monoclinic zirconia, $\mathrm{Ge_{Zr}}$-$\mathrm{Nb_{Zr}}$, charge 0, spin 1/2, about C1 symmetry, nucleus: Zr with 7 O at 2.05 to 2.28 Å, 3.65 Å from the atom with the most spin by DD-PBE0 on HSE06 geometries (remark: hardly checked against measurements for such a metal; this charge is never the stable one; the isotropic part is numerically unsure by about 3 MHz; the isotropic part lacks core polarization) => ⁹¹Zr isotropic hyperfine coupling constant -6.71 MHz
HfZrO$_4$ (HZO) in No. 7, $\mathrm{Al_{Hf}}$-$\mathrm{Al_{Hf}}$, polar orthorhombic phase, Hf and Zr in alternate (001) planes, charge -1, spin 1/2, about C1 symmetry, nucleus: Zr with 7 O at 2.03 to 2.33 Å, 2.22 Å from the atom with the most spin by DD-PBE0 on HSE06 geometries (remark: this charge is never the stable one; the isotropic part is numerically unsure by about 3 MHz; the isotropic part lacks core polarization) => ⁹¹Zr isotropic hyperfine coupling constant 5.22 MHz